Computed values

According to ωB97X-D3(BJ), gaseous Hf(OMe)4(PMe3)⁺ (doublet, cation of: tetramethoxo(trimethylphosphine)hafnium) has a largest oxygen–hafnium–phosphorus bond angle of 178 degrees.